{"formula": "reaction Rh(cod)(Cp)* → Rh(cyclo[CCHCHCHCH])(cod)* + H* on Rh(211) precovered with 7.3 CO per nm²", "case": "1.78 nm² cell, cod: 1,5-cyclooctadiene", "xc": "rev-vdW-DF2", "remark": "this method missed its lab check on clean surfaces' barriers", "saddle-point energy with respect to the gaseous reactant [eV]": -0.94, "transition-state energy relative to that on the clean surface, both referenced to the gas phase [eV]": 1.76}
{"formula": "conversion of adsorbed CH3CH(CH3)OH to adsorbed CH3CH(CH2)OH plus adsorbed hydrogen on Ru(0001) covered beforehand by 1.3 COD per nm²", "case": "1.59 nm² cell, cod: 1,5-cyclooctadiene", "xc": "rev-vdW-DF2", "remark": "this method missed its lab check on clean surfaces' barriers; any barrier to entering the layer is left out", "saddle-point energy with respect to the gaseous reactant [eV]": -0.03}
{"formula": "formation of N(CH3)2* and NH2* from (CH3)2NNH2* on molybdenum (110) precovered with CO at an areal density of 10.7 × 10¹⁴ cm⁻²", "case": "cell cross-section 1.12 nm^2", "xc": "rev-vdW-DF2", "remark": "this method missed its lab check on clean surfaces' barriers; any barrier to entering the layer is left out", "saddle-point energy with respect to the gaseous reactant [eV]": -0.16}